Calculated properties

GaSiCN in R3m
functional: r²SCANh
volume per atom: 11 A^3/atom